With PBEsol on HSE06 geometries, we obtain for the (B<sub>C</sub>–Al<sub>Si</sub>) defect complex in zinc blende SiC (3C polytype, charge -1, spin 1/2, about C3v symmetry, nucleus: Si with 3 C at 1.89 to 1.91 Å and 1 B at 1.91 Å, 1.91 Å from the atom with the most spin, mean of 3 alike) (remark: the isotropic part lacks core polarization) a ²⁹Si a<sub>iso</sub> of 13.8 MHz and an A<sub>dip</sub>(²⁹Si) (A∥ = A<sub>iso</sub> + 2A_dip) of -1.43 MHz. With DFT (LDA), we obtain for Hf<sub>0.5</sub>Zr<sub>0.5</sub>O<sub>2</sub> in the polar orthorhombic Pca2_1 phase (epitaxial constraint: polar phase (101), biaxial strain +2%, orientation of lowest energy for this phase, 1 SQS, Hf<sub>16</sub>Zr<sub>16</sub>O<sub>64</sub>) (remark: not checked against measurements) a shortest pseudocubic lattice parameter of 5.024 Å, a pseudocubic lattice parameter b<sub>pc</sub>, with a<sub>pc</sub> ≤ b<sub>pc</sub> ≤ c<sub>pc</sub> of 5.097 Å and a longest pseudocubic lattice constant of 5.203 Å. Calculations on MgZnO<sub>2</sub> (Pmc21) with 6.25% of the Zn sites occupied by Ge (1.3×10²¹ cm⁻³) (chemically ordered alloy, neutral supercell dopants, host r2SCAN lattice constants, m site symmetry, SOC neglected) with DFT-r2SCAN (remark: not checked against measurements; another form is close in energy, and other methods may prefer it; the conduction band edge is ill-defined) yield a doping-induced energy shift of the bottom level of the split CB edge manifold of -1.313 eV, a spectral weight carried by the lowest level arising from the conduction-band-edge splitting of 30 %, an E(2nd-lowest split CBM level, doped) − E<sub>CBM</sub>(undoped) of 0.469 eV and a spectral weight carried by the second-lowest level arising from the conduction-band-edge splitting of 66 %. Calculations on the band of the rock of CH2 bonded to C and Si (mixed with the rock of CH2 bonded to two C; one mode per cell) at the reacting site after the step O-H* + O-Si(nPr)Cl2* → (O)2Si(nPr)Cl* + HCl (earlier: Si(nPr)Cl3 binds at O-H and loses Cl as HCl) on a-SiO<sub>2</sub> with 4.1 surface OH sites per nm² (1.5 nm² per periodic cell) with rev-vdW-DF2 (remark: not checked against measurements; one small patch, and a learned potential made the glass; the product may have lower forms; less sure, as it couples to atoms that were held) yield an absolute IR intensity A per cell (E-field perpendicular to the surface) of 5.1 km/mol.